{"formula": "ZrSiO4", "sg": "I4_1/amd, tetragonal", "case": "aluminum-yttrium pair (AlSi–YZr)", "xc": "HSE06", "remark": "the host may rearrange around Al_Si–Y_Zr(+1)", "transition level above valence band (+1/0) [eV]": 0.10, "transition level below conduction band (+1/0) [eV]": 6.35}
{"formula": "Ca3Al2O6", "sg": "I4/mmm", "case": "(103) surface, ending in O over Ca, from the bulk band edges", "xc": "r²SCAN", "ionization potential [eV]": 5.38}
{"formula": "(01-18)-oriented CaVO3 surface", "sg": "R-3c, rhombohedral", "case": "top layer O, then CaVO", "xc": "r²SCAN", "moment within spheres of topmost atoms (V) [μB]": 0.33}
{"formula": "K2Na4Be2O5", "sg": "P4_2/mnm, tetragonal", "case": "lithium incorporated on the beryllium sublattice (LiBe)", "xc": "r²SCAN with HSE06 band edges", "remark": "further charges may be stable", "unpaired electrons (charge 0)": 1, "unpaired electrons (charge -1)": 0.00}
{"formula": "(101)-oriented Y5ScMg4 surface", "sg": "P4/mmm, tetragonal", "case": "top layer 0.5 Mg (out of YMg), then YMg0.5 (out of YMg), YMg and YSc", "xc": "r²SCAN", "outer atoms move out from slab middle (Mg) [Å]": 0.03}
{"formula": "SrPdIn4", "sg": "Cmcm, orthorhombic", "case": "one indium and one palladium atom with their lattice sites swapped, charge: 0", "xc": "r²SCAN", "energy to exchange two nearby atoms [eV]": 1.02}
{"formula": "BaSr2O3", "sg": "P-3m1, trigonal", "case": "oxygen-site vacancy (VO), site 2d at 1/3 2/3 0.82, in the growth that favours it most", "xc": "r²SCAN with HSE06 band edges", "remark": "further charges may be stable", "formation energy with Fermi level at valence band top (charge +2) [eV]": -5.21, "formation energy with Fermi level at valence band top (charge +1) [eV]": -2.73, "formation energy with Fermi level at valence band top (charge 0) [eV]": 1.31}
{"formula": "Bi2Se2S", "sg": "R3m, rhombohedral", "case": "tin incorporated on the bismuth sublattice (SnBi), site 3a at 0 0 0.2", "xc": "r²SCAN+rVV10 with HSE06 band edges", "remark": "further charges may be stable", "transition level above valence band (+1/-1) [eV]": 0.76, "transition level below conduction band (+1/-1) [eV]": 0.35}